Computed values

TiTaNb2Co8 (space group R3m), +3% biaxial strain in the (0001) plane, other dimensions held
functional: r²SCAN
mean distance to the nearest neighbour: 2.490 Å
shortest distance from Nb to its first shell of neighbours: 2.693 Å
longest distance from Nb to its first shell of neighbours: 3.013 Å

InAl3 (space group Cmmm)
functional: GGA-PBEsol
volume: 18.7 Å³ per atom